Calculated properties

BEEF-vdW gives ThCd2 (space group P6/mmm, no. 191) (remark: doubtful: it includes the strain energy of another functional's geometry) a formation energy of -0.1 eV per atom.
SCAN predicts that In3LaY2Ga3 (space group Amm2, no. 38) (remark: doubtful: it includes the strain energy of another functional's geometry) has a formation energy of -0.7 eV per atom.
HSE06 predicts that Zr3Hf3Ge2P (space group P-62m, no. 189) (remark: doubtful: it includes the strain energy of another functional's geometry) has a formation energy of -1.0 eV per atom.
AM05 gives Ru4CoNi3Al8 (space group I4/mmm, no. 139) (remark: doubtful: it includes the strain energy of another functional's geometry) a formation energy of -0.7 eV per atom.
OFR2 gives TlInCuCl2Br2 (space group Cmcm, no. 63) (remark: doubtful: it includes the strain energy of another functional's geometry) a formation energy of -0.8 eV per atom.
PET-OMat-S (machine-learned potential) gives Cd2Zn6SeS5Te2 (space group Cm, no. 8) a formation energy of -0.6 eV per atom.
BEEF-vdW gives Pd2Cu7 (space group P-31m, no. 162) (remark: doubtful: it includes the strain energy of another functional's geometry) a formation energy of 0.0 eV per atom.
optB88-vdW gives Sn4GeSSe9 (space group Cm, no. 8) (remark: doubtful: it includes the strain energy of another functional's geometry) a formation energy of -0.2 eV per atom.
HSE06 gives Fr2KI3 (space group P-3m1, no. 164) a formation energy of -1.7 eV per atom.
r2SCAN predicts that delafossite CuGaO2 has a formation energy of -1.5 eV per atom.
r2SCAN+D3(BJ) predicts that a sheet of LaFI2 (space group P63/mmc) (1 layer) has a formation energy of -2.9 eV per atom.
HSE06 predicts that Mg3PtPd2 (space group P4/mmm, no. 123) has a formation energy of -0.9 eV per atom.